formula; system; theory; remark; result
substrate-free HfO2 film with a thickness of 2 cation layers, cut parallel to the (010) plane of the polar Pca21 crystal; c-axis polarization, substitution of 2 F for one O on both sides of the slab (2 per side, cell area 26 Å²); r2SCAN+rVV10; "not checked against measurements; it may have no barrier to the lower form; only metastable"; change from the bulk in the spacing between cation layers 1 and 2 (counted from the surface, mean of both faces) 0.5 %
m-Hf0.5Zr0.5O2 (011) slab in vacuum (P21/c, 8 cation layers); planes occupied alternately by Hf and Zr, each termination modified by 1 × (2 N instead of 3 O) in a 38 Å² cell; r2SCAN+rVV10; not checked against measurements; "change from the bulk in the spacing between cation layers 1 and 2 (counted from the face with the higher vacuum level) -10.6 %; change from the bulk in the spacing between cation layers 2 and 3 (counted from the face with the higher vacuum level) -0.4 %; change from the bulk in the spacing between cation layers 3 and 4 (counted from the face with the higher vacuum level) -0.1 %; change from the bulk in the spacing between cation layers 4 and 5 (counted from the face with the higher vacuum level) 0.5 %; change from the bulk in the spacing between cation layers 5 and 6 (counted from the face with the higher vacuum level) 0.1 %; change from the bulk in the spacing between cation layers 6 and 7 (counted from the face with the higher vacuum level) -0.7 %"
a free-standing (-101) film of 8 cation layers cut from monoclinic (P21/c) ZrO2; with 3 NH3 taken up on each face per 35 Å² cell; r2SCAN+rVV10; not checked against measurements; "change from the bulk in the spacing between cation layers 1 and 2 (counted from the surface, mean of both faces) -2.5 %; change from the bulk in the spacing between cation layers 2 and 3 (counted from the surface, mean of both faces) 1.5 %; change from the bulk in the spacing between cation layers 3 and 4 (counted from the surface, mean of both faces) 0.6 %; change from the bulk in the spacing between cation layers 4 and 5 (counted from the surface, mean of both faces) 0.2 %"
unsupported slab model of β-Ga2O3(010) built from 10 cation layers of the C2/m crystal; hkl in the 12.2 × 3.0 × 5.8 Å cell setting, O → 2 Cl substitution at a coverage of 2 per 69 Å² on each surface; r2SCAN+rVV10; not checked against measurements; "change from the bulk in the spacing between cation layers 1 and 2 (counted from the surface, mean of both faces) 14.6 %; change from the bulk in the spacing between cation layers 2 and 3 (counted from the surface, mean of both faces) -6.0 %; change from the bulk in the spacing between cation layers 3 and 4 (counted from the surface, mean of both faces) 4.2 %; change from the bulk in the spacing between cation layers 4 and 5 (counted from the surface, mean of both faces) -2.5 %; change from the bulk in the spacing between cation layers 5 and 6 (counted from the surface, mean of both faces) 2.1 %"